Calculated properties

formula & symmetry & method & atomic volume [A^3/atom] \\
\hline
Ca$_3$Rh$_2$P$_2$ & Pbcm & r2SCAN meta-GGA & 19.8 \\
LaPtAl$_2$Si & I4mm & r2SCAN meta-GGA & 19.5 \\